Computed values

At the HSE06 level, cubic V4N (Pm-3m) (-0.5% biaxial strain in the (110) plane) shows a density of states within about 0.2 eV of the Fermi level of 0.582 states/eV per atom, an energy relative to the unstrained cell of -6.034 meV/atom and a mean in-plane stress, positive in tension of 7.802 GPa.
According to N12-SX, monoclinic CaNb2S6 (C2/m) (-2% uniaxial strain along [100]) has a calculated band gap of 1.78 eV.